Calculated properties

Within LAK with a full core hole on r²SCAN geometries, the O atom (of those within 4 Å) whose 1s level changes most at an O vacancy (charge 0) in indium zinc oxide (amorphous, 1 In per 3 Zn) (remark: such values missed their lab check; a learned potential made the glass; most sites may ionize in a larger cell; some sites aren't minima in HSE06; some sites include a lasting rearrangement of the glass) is found to have a scatter (1σ) of the shift of the centroid of the O K-edge absorption (over 16 sites) of 0.14 eV, a shift of the centroid of the O K-edge absorption (relative to the same atom without the defect, mean over the 3 sites where it's bonded to 3 In and 1 Zn) of -0.03 eV, a shift of the centroid of the O K-edge absorption (relative to the same atom without the defect, mean over the 8 sites where it's bonded to 1 In and 3 Zn) of -0.02 eV and a shift of the centroid of the O K-edge absorption (relative to the same atom without the defect, mean over the 3 sites where it's bonded to 4 Zn) of -0.03 eV.

The O atom (of those within 4 Å) whose 1s level changes most at an O vacancy (charge +2) in amorphous indium gallium zinc oxide with an atomic ratio of In:Ga:Zn = 4:1:1 was studied in r²SCAN with a full core hole (remark: such values missed their lab check; a learned potential made the glass; some sites include a lasting rearrangement of the glass), where its scatter (1σ) of the shift of the centroid of the O K-edge absorption (over 16 sites) equals 0.28 eV, its shift of the centroid of the O K-edge absorption (relative to the same atom without the defect, mean over the 3 sites where it's bonded to 2 In and 1 Ga) equals -0.06 eV, its shift of the centroid of the O K-edge absorption (relative to the same atom without the defect, mean over the 3 sites where it's bonded to 2 In, 1 Ga and 1 Zn) equals -0.12 eV and its shift of the centroid of the O K-edge absorption (relative to the same atom without the defect, mean over the 3 sites where it's bonded to 3 In) equals -0.20 eV.

Within r²SCAN with half a core hole, the O atom (of those within 4 Å) whose 1s level changes most at an O vacancy (charge +2) in amorphous In-Ga-Zn oxide (In:Ga:Zn = 1:3:2) (remark: such values missed their lab check; a learned potential made the glass; some sites include a lasting rearrangement of the glass) is found to have a scatter (1σ) of the shift of the centroid of the O K-edge absorption (over 16 sites) of 0.30 eV, a shift of the centroid of the O K-edge absorption (relative to the same atom without the defect, mean over the 5 sites where it's bonded to 2 Ga and 1 Zn) of -0.15 eV, a shift of the centroid of the O K-edge absorption (relative to the same atom without the defect, mean over the 3 sites where it's bonded to 3 Ga) of -0.06 eV and a shift of the centroid of the O K-edge absorption (relative to the same atom without the defect, mean over the 3 sites where it's bonded to 1 In, 2 Ga and 1 Zn) of -0.19 eV.

Within LAK with a full core hole on r²SCAN geometries, a hydroxyl's O at interstitial H (charge +1) in amorphous indium gallium zinc oxide with an atomic ratio of In:Ga:Zn = 1:3:6 (remark: such values missed their lab check; a learned potential made the glass; some sites aren't minima in HSE06; some sites include a lasting rearrangement of the glass) is found to have a scatter (1σ) of the shift of the centroid of the O K-edge absorption (over 15 sites) of 0.20 eV, a shift of the centroid of the O K-edge absorption (relative to the same atom without the defect, mean over the 3 sites where it's bonded to 1 Ga and 1 Zn) of 0.92 eV, a shift of the centroid of the O K-edge absorption (relative to the same atom without the defect, mean over the 3 sites where it's bonded to 1 In and 2 Zn) of 0.99 eV and a shift of the centroid of the O K-edge absorption (relative to the same atom without the defect, mean over the 3 sites where it's bonded to 3 Zn) of 0.92 eV.